Ta$_3$Sc in contact with a-HfO$_2$ was studied in r²SCAN (remark: a learned potential made the glass; this method failed a lab check: effective work function on HfO₂), where its effective work function equals 3.44 eV. Within r²SCAN, Mo3Ga on amorphous ZrO2 (remark: a learned potential made the glass; this method failed a lab check: effective work function on HfO₂) is found to have an effective work function of 4.04 eV. Al$_3$Ba in contact with a-SiO$_2$ was studied in r²SCAN (remark: a learned potential made the glass), where its effective work function equals 2.96 eV, its vacuum WF of the gate electrode with the dielectric removed equals 2.19 eV and its unrelaxed interfacial separation energy per unit area equals 1.30 J/m2. Mg$_3$Cu in contact with a-ZrO$_2$ was studied in r²SCAN (remark: a learned potential made the glass; this method failed a lab check: effective work function on HfO₂), where its effective work function equals 3.52 eV. Within r²SCAN, VZr in contact with a-Al$_2$O$_3$ (remark: a learned potential made the glass; this method failed a lab check: effective work function on HfO₂) is found to have an effective work function of 3.72 eV. Within r²SCAN, Lu$_3$W in contact with a-SiO$_2$ (remark: a learned potential made the glass) is found to have an effective work function of 3.25 eV, a vacuum WF of the gate electrode with the dielectric removed of 2.95 eV and an unrelaxed interfacial separation energy per unit area of 3.17 J/m2. Within r²SCAN, Ta$_3$Co in contact with a-SiO$_2$ (remark: a learned potential made the glass) is found to have an effective work function of 3.90 eV, a vacuum WF of the gate electrode with the dielectric removed of 4.03 eV and an unrelaxed interfacial separation energy per unit area of 2.17 J/m2. Within r²SCAN, Ta$_3$Si in contact with a-Al$_2$O$_3$ (remark: a learned potential made the glass; this method failed a lab check: effective work function on HfO₂) is found to have an effective work function of 3.91 eV. ScY in contact with a-SiO$_2$ was studied in r²SCAN (remark: a learned potential made the glass), where its effective work function equals 3.29 eV, its vacuum WF of the gate electrode with the dielectric removed equals 2.90 eV and its unrelaxed interfacial separation energy per unit area equals 3.82 J/m2. Within r²SCAN, Nb3W on amorphous ZrO2 (remark: a learned potential made the glass; this method failed a lab check: effective work function on HfO₂) is found to have an effective work function of 3.94 eV. Within r²SCAN, In$_3$Zr in contact with a-HfO$_2$ (remark: a learned potential made the glass; this method failed a lab check: effective work function on HfO₂) is found to have an effective work function of 3.89 eV. Co$_3$Nb in contact with a-HfO$_2$ was studied in r²SCAN (remark: a learned potential made the glass; this method failed a lab check: effective work function on HfO₂), where its effective work function equals 4.12 eV. Within r²SCAN, AuPt on amorphous SiO2 (remark: a learned potential made the glass) is found to have an effective work function of 5.04 eV, a vacuum WF of the gate electrode with the dielectric removed of 5.28 eV and an unrelaxed interfacial separation energy per unit area of 0.229 J/m2. Hf3Lu on amorphous HfO2 was studied in r²SCAN (remark: a learned potential made the glass; this method failed a lab check: effective work function on HfO₂), where its effective work function equals 3.40 eV. AuHf in contact with a-SiO$_2$ was studied in r²SCAN (remark: a learned potential made the glass), where its effective work function equals 4.17 eV, its vacuum WF of the gate electrode with the dielectric removed equals 3.89 eV and its unrelaxed interfacial separation energy per unit area equals 1.81 J/m2. Within r²SCAN, NiZn in contact with a-Al$_2$O$_3$ (remark: a learned potential made the glass; this method failed a lab check: effective work function on HfO₂) is found to have an effective work function of 3.80 eV.